DFT results

| Formula | Space group | System | Functional | Remark | Result |
|---|---|---|---|---|---|
| Ta₂TiWSi₄ | Pmm2 | - | HISS | - | near-Fermi-level density of states (DOS, window half-width ≈ 0.2 eV) 0.293 states/eV per atom |
| TiRhCuAl | F4̄3m | - | DFT (PBEsol) | - | near-Fermi-level density of states (DOS, window half-width ≈ 0.2 eV) 0.802 states/eV per atom; average v_F 2.834 10⁵ m/s; Hill-averaged shear modulus G_H 55.40 GPa; Hill-averaged Young's modulus 150.6 GPa; c11 211.7 GPa; c12 162.2 GPa |
| TaTi₂W₃C₃ | P3m1 | - | HSE06 hybrid DFT | - | near-Fermi-level density of states (DOS, window half-width ≈ 0.2 eV) 0.302 states/eV per atom |
| BaRh₂Sb₂ | I4/mmm | - | LDA (VWN) | - | near-Fermi-level density of states (DOS, window half-width ≈ 0.2 eV) 0.865 states/eV per atom |
| VSn₂S₅Se | P3m1 | on the lattice of ZrSn2S5Se | BEEF-vdW | doubtful: it relaxed to a cell whose proportions differ from the given one's by over 8% | near-Fermi-level density of states (DOS, window half-width ≈ 0.2 eV) 0.412 states/eV per atom; spin polarisation in the vicinity of the Fermi level 92.44 %; maximum spin magnetic moment on a single atom 1.393 μ_B |
| Pt₃Pb | Pm3̄m | on the lattice of Pt3Al | rSCAN | - | near-Fermi-level density of states (DOS, window half-width ≈ 0.2 eV) 0.238 states/eV per atom; average v_F 3.666 10⁵ m/s |
| InSn | P4/mmm | - | DFT (PBEsol) | - | near-Fermi-level density of states (DOS, window half-width ≈ 0.2 eV) 0.501 states/eV per atom; average v_F 11.54 10⁵ m/s |
| ZrNi₂Si₂ | I4/mmm | +2.4% biaxial strain in the (001) plane | WC | - | near-Fermi-level density of states (DOS, window half-width ≈ 0.2 eV) 0.530 states/eV per atom |
| B19 VPt | - | +1.5% uniaxial strain along [001] | rVV10 | - | near-Fermi-level density of states (DOS, window half-width ≈ 0.2 eV) 1.088 states/eV per atom; average v_F 2.961 10⁵ m/s; energy relative to the unstrained structure 2.795 meV/atom; longitudinal stress in uniaxial tension (+) or compression (−) 4.402 GPa |
| Ti₂GaN | P6₃/mmc | on the lattice of Ti2AlN | HSE06 hybrid DFT | - | near-Fermi-level density of states (DOS, window half-width ≈ 0.2 eV) 0.303 states/eV per atom |
| L12 Mg₃In | Pm3̄m | - | SG4 | - | near-Fermi-level density of states (DOS, window half-width ≈ 0.2 eV) 0.398 states/eV per atom; average v_F 10.61 10⁵ m/s |
| PtAg₃ | Pm3̄m | - | WC | doubtful | near-Fermi-level density of states (DOS, window half-width ≈ 0.2 eV) 0.286 states/eV per atom |
| YCuAu₂ | I4/mmm | on the lattice of YPtAu2 | rev-vdW-DF2 | - | near-Fermi-level density of states (DOS, window half-width ≈ 0.2 eV) 0.544 states/eV per atom; average v_F 4.669 10⁵ m/s |
| Mg₂AuAg | P4/mmm | - | HSE06 hybrid DFT | - | near-Fermi-level density of states (DOS, window half-width ≈ 0.2 eV) 0.251 states/eV per atom; average v_F 12.67 10⁵ m/s |
| Rh₇Pt | Fm3̄m | - | HSE06 hybrid DFT | - | near-Fermi-level density of states (DOS, window half-width ≈ 0.2 eV) 0.933 states/eV per atom |
| YTi₂InC | P4/mmm | on the lattice of ScTi2InC | HISS+SOC | - | near-Fermi-level density of states (DOS, window half-width ≈ 0.2 eV) 0.469 states/eV per atom |